Simulation summary

rhombohedral Cd3HgTe4 (cadmium mercury telluride) (R3m), under 2 GPa / DFT-PBEsol / volume per atom 33 Å³ per atom
trigonal Al6P2AsSb3 (P3m1) / DFT-r2SCAN (remark: without LO-TO splitting) / highest phonon wavenumber at q = 0 (without LO–TO splitting) 439 cm-1
monoclinic Ge5S3Se2 (C2/m) / DFT-r2SCAN / mean distance between the germanium site and the 6 closest atoms 2.747 Å
triclinic CuNb2S5O (P1), +1.5% uniaxial strain parallel to [010] / r2SCAN-L / DOS within ~0.2 eV of E_F 0.297 states/eV per atom